With r²SCAN, we obtain for Nb7Ta (#139) a formation energy of 0.00 eV per atom.

Calculations on Pd2MnNa2O6 (#12) with r²SCAN+U yield an electron mass (normal to the bc plane) of 1.4 m_e, an electron mass (along b) of 1.6 m_e and an electron mass (along c) of 2.9 m_e.